Simulation summary

Crystal  System  Theory  Remark  Result
TiO2 in its rutile form  (111) film at -3% biaxial strain, space group Cm, the ideal rutile cell's axes a ≤ b  DFT (PBEsol)  the same calculation in PBEsol on the r2SCAN+rVV10 structure missed its lab check  ε_∞ along a 7.39; high-frequency dielectric constant along b 7.39; ε_∞ along c 8.51
amorphous SiO2 film surface with an areal OH density of 4.1/nm²  reaction O-H* + HfCp(NMe2)3 → O-Hf(C5H5)(NMe2)2* + HNMe2 (HfCp(NMe2)3 = (cyclopentadienyl)tris(dimethylamido)hafnium) at a full inhibitor layer of acetic acid (bound by AcOH + OH* → C2H3O2* + H2O; 3.4 per nm²), 1.45 nm² cell  HSE06-D3(BJ)//r²SCAN+rVV10  not checked against measurements; one patch of a glass that a learned potential made; the slab has a lower form  reaction energy from the separated reactants to the adsorbed products 0.02 eV; reaction energy to the fully separated products, referenced to the separated reactants -0.29 eV
β-Si3N4(0001) with 6.0 NH2/nm² and 6.0 NH/nm²  band of the antisymmetric N-H stretch of weakly hydrogen-bonded NH2 bonded to Si (the lower in wavenumber of 2 such; one mode per cell) at the reacting site after the step Mo(CO)6 → Mo(CO)5* + CO, 1.5 nm² cell  r²SCAN+rVV10  such values missed their lab check in r2SCAN+rVV10; the product may have lower forms; rough for a hydrogen-bonded group  anharmonic frequency (Morse estimate) 3442 1/cm
H-terminated Si(111) except at the reaction site  reaction H2O(g) → OH* + H* (dissociative adsorption) at two neighbouring top atoms (bare Si and bare Si), 1.15 nm² cell  RPBE//r²SCAN+rVV10  r2SCAN+rVV10 missed its lab check on barriers; a lower path may exist  activation energy from the adsorbed state 0.07 eV; ΔE_TS with reactants at infinite separation as reference -0.43 eV; ΔE‡_rev 2.06 eV
amorphous In2O3  In atom (neighbours O at 2.12, 2.13, 2.17, 2.19, 2.20 and 2.36 Å; nearest metal In at 3.22 Å; 3.09 Å from the defect) at interstitial H (charge +1; as a hydroxyl; nearest metals In at 2.5 Å, In at 2.6 Å, In at 2.9 Å, In at 3.1 Å and In at 3.3 Å)  LAK ΔSCF on r²SCAN geometries  not checked against measurements; a learned potential made the glass; the structure isn't a minimum in HSE06; without the cell's charged background, about 0.2 eV higher per unit of positive charge  In 3d core-level binding energy shift relative to the In average in the defect-free film 0.39 eV
CH3CH2CH2CH2* on Rh(111)  -  rev-vdW-DF2  -  shortest C–Rh bond length between adsorbate and surface 2.10 Å; C–C bond distance in the adsorbate 1.52 Å
amorphous Al2O3 film surface with an areal OH density of 7.2/nm²  WCl5 adsorbed on a full inhibitor layer of aniline (bound by aniline + OH* → C6H6N* + H2O; 4.5 per nm²), less one molecule per cell,, 1.11 nm² cell  transition-state theory on r²SCAN+rVV10  not checked against measurements; one patch of a glass that a learned potential made; the slab has a lower form; with estimated vibrations  activation energy for molecular desorption from the Arrhenius equation at 400 °C 0.54 eV; base-10 logarithm of the Arrhenius A factor for non-dissociative desorption in s⁻¹ at 400 °C 16.7; log10 of the molecular desorption rate constant in s⁻¹ at 250 °C 11.5; log10 of the molecular desorption rate constant in s⁻¹ at 400 °C 12.6
clean Si(001)-2×1, with its top layer of Ge  reaction SiH2Cl2(g) → SiHCl2* + H* (dissociative adsorption) at the two atoms of one dimer (bare Ge and bare Ge), 2.36 nm² cell  transition-state theory on RPBE//r²SCAN+rVV10  r2SCAN+rVV10 missed its lab check on barriers  log₁₀ of the rate of crossing the barrier from the gas, per free site, in s⁻¹, at p = 1 Torr and T = 400 °C -4.9; log₁₀ of the rate of crossing the barrier from the gas, per free site, in s⁻¹, at p = 1 Torr and T = 600 °C -3.4; log₁₀ of the rate of crossing the barrier from the gas, per free site, in s⁻¹, at p = 1 Torr and T = 800 °C -2.4; log₁₀ of the rate of crossing the barrier from the gas, per free site, in s⁻¹, at p = 1 Torr and T = 1000 °C -1.7